Calculated properties

We ran r2SCAN+SOC on a substitutional magnesium impurity at the antimony site (MgSb) in AuBaSbSe3 (space group P2_1/m) (sublattice concentration 1/4) and found that its DOS near EF (about ±0.4 eV) is 0.057 states/eV per atom.
We ran DFT-PBEsol on a neutral aluminum antisite on the iron site (AlFe) (site 2 of 2) in Al4Fe8U (space group C2/m) (simulation box of 26 atoms) (remark: doubtful) and found that its DOS near EF (about ±0.4 eV) is 0.917 states/eV per atom, its near-EF spin polarization is -21.76 %, its total spin moment ms of the cell is 20.98 μB and its maximum local spin moment is 2.241 μB.
When a neutral Ti-on-Co antisite (site 1 of 2) in TiNbCo6 (space group P-6m2) (24-atom cell) is calculated with DFT-HSE06, the DOS near EF (about ±0.4 eV) is 0.479 states/eV per atom.
When a substitutional phosphorus impurity at the sulfur site (PS) in SZr3 (space group Cmcm) (sublattice concentration 1/6) is calculated with DFT-HSE06, the DOS near EF (about ±0.4 eV) is 0.452 states/eV per atom.